Calculated properties

pre-reaction complex for the gas-phase abstraction reaction Hf(CH₃O)₄ + CH₃ → Hf(CH₃O)₃(HCHO) + CH₄, multiplicity = 2 | PBE0-D3(BJ)//ωB97X-D3(BJ) (remark: not checked against measurements) | H_rel (298 K, separated reactants as zero): -7.5 kJ/mol
shorted FeCAP made of (001)-oriented Pca21 Hf₀.₅Zr₀.₅O₂ and W(110) electrodes, 8 cation planes thick, ordered alloy, bcc W strained to fit the film, abrupt single-domain model, polarization counted from cubic fluorite, with 1/2 O removed and 1/2 N added for each outermost cation at its top interface, polarized toward the top interface | LDA on r2SCAN+rVV10 geometries (remark: not checked against measurements) | out-of-plane electric field in the film (negative when opposite to the polarization): -1.1 MV/cm
hydroxylated α-Al₂O₃(0001) surface with 5.1 terminal and 5.1 bridging OH groups per nm², Si atom (in C3H9Si; bonded to 3 C, and to O of the surface) of the adsorbed product of the step O-H* + SiMe3(NMe2) → O-SiMe3* + HNMe2, surface concentration Γ = 0.73 nm⁻² | r2SCAN+rVV10 (remark: the product may have lower forms) | shortest Si–C bond length: 1.86 Å | longest Si-C bond distance: 1.87 Å | Si–O bond length to the surface: 1.63 Å | vertical offset Δz from the highest non-H atom of the pre-adsorption surface: 1.4 Å
isolated slab with 5 metal-atom layers built from bulk non-polar Pbcn Hf₀.₅Zr₀.₅O₂ in the (111) orientation, orientation referred to a 4.9 Å × 5.7 Å × 5.2 Å cell, cation planes alternately Hf and Zr, 2 surface O per 48 Å² on each face replaced with 2 F apiece | r2SCAN+rVV10 (remark: the same calculation in HSE06 missed its lab check; the k-mesh can miss a band edge) | ionization energy from the bulk VBM at the surface with the higher vacuum level: 9.16 eV | IP (bulk VBM, lower-vacuum-level side): 9.09 eV
Q³ α-cristobalite SiO₂(101) surface (4.9 SiOH nm⁻²), band of the Si-O stretch of OH bonded to Si (2 modes per cell) at the reacting site after the step O-HfBr3* + NH3 → O-HfBr2(NH2)* + HBr (earlier: HfBr4 binds at O-H and loses Br as HBr), 1.6 nm² per periodic cell | DFT (PBEsol) (remark: not checked against measurements; another conformer than in r2SCAN+rVV10; the product may have lower forms; rough, from few k-points) | infrared band strength per cell, summed over the two in-plane axes: 230 km/mol
amorphous indium gallium zinc oxide with an atomic ratio of In:Ga:Zn = 1:1:2, Ga atom (neighbours O at 1.89, 1.94, 1.99 and 2.00 Å; H at 1.66 Å; nearest metal Zn at 3.14 Å; 1.66 Å from the defect) at an O vacancy with one H 2.2 Å away (charge -1; as H on metal; the missing O was bonded to 2 Ga and 1 Zn; the metals nearest to the vacant site are Ga at 1.6 Å, Zn at 1.7 Å, Ga at 2.7 Å, Zn at 3.1 Å and Zn at 3.2 Å) | DFT (r2SCAN) (remark: such values missed their lab check; a learned potential made the glass; metals trap two of the electrons, and in HSE06 such forms are almost never as stable as charge +1; includes a lasting rearrangement of the glass) | nuclear quadrupole coupling constant C_Q of ⁷¹Ga: -10.0 MHz | EFG tensor asymmetry: 0.80
glassy Ga₂O₃, Ga atom (neighbours O at 1.85, 1.92, 1.92, 1.97 and 2.22 Å; nearest metal Ga at 2.95 Å; 3.56 Å from the defect) at an O vacancy (charge +2; the missing O was bonded to 3 Ga; nearest metals Ga at 1.6 Å, Ga at 2.1 Å, Ga at 2.2 Å, Ga at 3.1 Å and Ga at 3.3 Å) | LAK on r2SCAN geometries (remark: such values missed their lab check; a learned potential made the glass; includes a lasting rearrangement of the glass) | nuclear quadrupole coupling constant C_Q of ⁷¹Ga: 27.2 MHz | EFG tensor asymmetry: 0.10
Re (rhenium) [#194], vacancy-mediated K diffusion, substitutional on the Re site, paired with V_Re | DFT (r2SCAN) | Bader charge on K at the saddle point: 0.49 e | K magnetic moment at the saddle point: 0 Bohr magnetons | relaxation volume at the saddle point: 5.5 Å3 | minimum K-Re distance at the transition state: 2.64 Å
interstitial hydrogen near the interface between SiO₂ and Si(001), 1.2 Å into the Si from interface 1, bonded to 2 Si at charge +1, bonded to 1 Si at charge -1 | hybrid DFT (HSE06) (remark: one site in one model; a metastable level; this method missed its lab check) | trap energy E_T − E_V for the 0/-1 transition, with respect to the a-SiO₂ valence band: 4.25 eV | CTL (0/-1) depth below the a-SiO₂ CBM: 3.22 eV
freestanding ZrO₂ membrane with (001) faces and 6 cation layers, derived from the monoclinic P21/c polymorph, 2×1 cell, bare, doped with 1 N for O and 1 F for O per 54 Å² cell, dopants in the second cation layer | r2SCAN+rVV10 (remark: this method missed its lab check) | segregation energy relative to dopants at the film center (negative when segregation is favored): -0.052 eV per N
gas-phase ion-pair formation e⁻ + SnCl3(hfac) → SnCl2(hfac)⁺ + Cl⁻ + e⁻, hfac: hexafluoroacetylacetonato | PBE0-D3(BJ)//ωB97X-D3(BJ) (remark: not checked against measurements) | thermodynamic energy threshold E_thr at 0 K: 7.34 eV
gaseous PdF(hfac)⁺, cation of: fluoro(hexafluoroacetylacetonato)palladium | ωB97M-V//ωB97X-D3(BJ) | GS spin multiplicity: 2
amorphous indium gallium zinc oxide with an atomic ratio of In:Ga:Zn = 1:3:6, O atom (bonded to 4 Zn at 1.93 to 2.00 Å), pristine structure from quench run 6 | r2SCAN with semicore states (remark: such values missed their lab check; a learned potential made the glass) | ¹⁷O NMR quadrupolar coupling parameter C_Q: -2.67 MHz
clean rutile TiO₂(110), ordered monolayer of the carboxylic acid C7HF5O2 (R-COOH → RCOO* + H*, R = pentafluorophenyl, H* on a surface anion) | optB88-vdW on rev-vdW-DF2 geometries (remark: not checked against measurements; sensitive to the slab's thickness; a small difference, which magnifies errors) | ΔE per added molecule (2.09 → 2.61 molecules/nm², ΔE < 0 favorable): -2.1 eV | ΔE per added molecule (2.61 → 3.49 molecules/nm², ΔE < 0 favorable): -2.2 eV
reaction Zr(cyclo[C(CH3)CHCCHCH])(MeCp)* → Zr(MeCp)* + cyclo[C(CH3)CHCCHCH]* on Al-terminated D023-ZrAl3(110) | RPBE//rev-vdW-DF2 (remark: an adsorbate's ring lies on the surface, and has nearly left its metal; the saddle has no imaginary mode on a rigid slab; the barrier may be too low, as DFT didn't follow the whole path; DFT didn't follow the whole path) | transition-state energy relative to the adsorbed reactant: 0.90 eV
gaseous AlMe(OSiH3), name: methyl(siloxo)aluminium | G0W0@ωB97X-D3(BJ)//ωB97X-D3(BJ) (remark: not checked against measurements) | binding energy of occupied level 1, counted from the highest, with levels of like energy grouped: 7.8 eV | binding energy of occupied level 2, counted from the highest, with levels of like energy grouped: 11.4 eV | binding energy of occupied level 3, counted from the highest, with levels of like energy grouped: 11.5 eV | binding energy of occupied level 4, counted from the highest, with levels of like energy grouped: 11.6 eV | binding energy of occupied level 5, counted from the highest, with levels of like energy grouped: 12.0 eV | binding energy of occupied level 6, counted from the highest, with levels of like energy grouped: 13.6 eV
clean β-Si₃N₄(0001) surface, C atom (bonded to 3 H and N; one of 6 alike) of intact adsorbed SiH(NMe2)3, surface concentration Γ = 0.67 nm⁻² | HSE06 ΔSCF on r2SCAN+rVV10 geometries (remark: its lab check passed, but had no case like this; the surface is metastable, as it has a lower form; at best metastable, as a reacted form is lower) | C 1s binding energy (referenced to the vacuum level of the adsorbate-free surface, calibrated to one measured line): 291.65 eV
the reaction CH3CH(CH3)O* → CH3CHCH3* + O* on N/Ti-terminated TiN(100) | rev-vdW-DF2 (remark: not checked against measurements) | reaction energy E_rxn, non-interacting separate adsorbates: 0.35 eV
low-density amorphous structure of InGaZnO₄ at 5.24 grams per cubic centimetre, O atom (neighbours Ga at 1.85 Å (which has 4 O), Zn at 1.93 Å (4 O), In at 2.17 Å (6 O); 3.27 Å from the defect) at an O vacancy (charge 0; the missing O was bonded to 1 Ga and 2 Zn; nearest metals Ga at 1.6 Å, Zn at 1.7 Å, Zn at 2.1 Å, Zn at 2.9 Å and Ga at 3.0 Å), 1 eV broadening, energies calibrated against the measured ZnO peak | r2SCAN with a full core hole (remark: not checked against measurements; a learned potential made the glass; includes a lasting rearrangement of the glass) | X-ray absorption cross-section σ at O K-edge peak 1 of 3: 1.07 Mb | absolute height of the 2nd of 3 peaks in the oxygen K-edge absorption spectrum: 0.38 Mb | absolute height of the 3rd of 3 oxygen K-edge absorption peaks: 0.40 Mb
wurtzite AlN [P63mc], Sc on Al's site next to interstitial H, charge +1, atom: Al with 4 N at 1.85 to 1.96 Å, 2.0 Å from the defect | DFT (r2SCAN) | ground-state partial charge on aluminum from Bader analysis: 2.39 e | defect-induced change in the Bader charge on aluminum: -0.01 e
PH3 adsorbed on Al-terminated Ni2Al3(10-11) | optB88-vdW//rev-vdW-DF2 (remark: the same calculation in rev-vdW-DF2 missed its lab check) | binding energy to the surface (negative if bound): -0.74 eV
amorphous In-Ga-Zn oxide (In:Ga:Zn = 1:2:1), In atom (bonded to 4 O; to 5 O without the defect; 2.64 Å from the defect) at an O vacancy holding one H (charge +1; as H on metal; the missing O was bonded to 1 In, 1 Ga and 1 Zn; nearest metals Ga at 1.8 Å, Zn at 2.3 Å, In at 2.6 Å, Ga at 3.2 Å and Zn at 3.3 Å) | DFT (r2SCAN) (remark: not checked against measurements; a learned potential made the glass; without the cell's charged background, about 0.2 eV higher per unit of positive charge; with the core hole its sign may differ) | In 1s XPS binding energy shift (initial-state approximation) referenced to the mean of all In sites in the defect-free film: 0.83 eV | In 1s binding energy shift in the initial-state approximation, relative to the same atom without the defect: 0.63 eV
hydrogenated a-Si containing 10 atomic percent hydrogen (represented by H₁₂Si₁₀₈), reaction Si-H + H2S → Si-SH + H2 of one molecule with one Si-H bond, at one 1.5 Å bond picked for a low product, with the attacked Si bonded to 1 H and 3 Si, and the leaving H to 1 Si, with the molecule beside it, before it reacts | r2SCAN+rVV10 (remark: a learned potential made the glass; other bonds change too) | leaving-group distance d(Si–H_lg) at the attacked Si: 1.51 Å | d(Si–S) between the attacked atom and the S from the molecule: 4.18 Å | separation between the incoming molecule's S and the transferred H: 1.36 Å | H···H separation (leaving atom to transferred atom): 2.09 Å
glassy In₂O₃, In atom (bonded to 5 O at 2.05 to 2.23 Å), pristine structure from quench run 7 | r2SCAN with semicore states (remark: such values missed their lab check, which had only other elements; a learned potential made the glass) | ¹¹⁵In quadrupolar coupling constant C_Q: 330 MHz